Calculated properties

With DD-PBE0 on HSE06 geometries, we obtain for substitutional technetium on the tin site (TcSn) in rutile SnO2 in P4_2/mnm (charge 0, spin 3/2, about D2h symmetry, nucleus: Tc with 6 O at 2.02 to 2.03 Å, part of the defect and with the most spin) (remark: transition-metal guests' couplings missed their lab check; the orbital term is left out, and may be large) an isotropic hyperfine coupling constant a_iso of ⁹⁹Tc of -344 MHz and a ⁹⁹Tc dipolar hyperfine constant b (A∥ = a + 2b) of -5.80 MHz. With r²SCAN on HSE06 geometries, we obtain for substitutional technetium on the aluminum site (TcAl) in 2H-AlN (charge -1, spin 5/2, about C3v symmetry, nucleus: Tc with 4 N at 2.14 to 2.15 Å, part of the defect and with the most spin) (remark: transition-metal guests' couplings missed their lab check; the orbital term is left out, and may be large) an isotropic hyperfine coupling constant a_iso of ⁹⁹Tc of -252 MHz and a ⁹⁹Tc dipolar hyperfine constant b (A∥ = a + 2b) of 0.23 MHz. Calculations on substitutional technetium on the aluminum site (TcAl) in alpha-Al2O3 (charge +1, spin 3/2, about C3 symmetry, nucleus: Tc with 6 O at 1.96 to 2.00 Å, part of the defect and with the most spin) with HSE06 (remark: transition-metal guests' couplings missed their lab check; the orbital term is left out, and may be large) yield an isotropic hyperfine coupling constant a_iso of ⁹⁹Tc of -343 MHz and a ⁹⁹Tc dipolar hyperfine constant b (A∥ = a + 2b) of 2.01 MHz.